Computed values

Hf3TiO8 in Immm; r²SCAN+D3(BJ); ΔH$_{mix}$ relative to TiO$_{2}$ (P42/mnm) and HfO$_{2}$ (P42/mnm) 20.68 meV per atom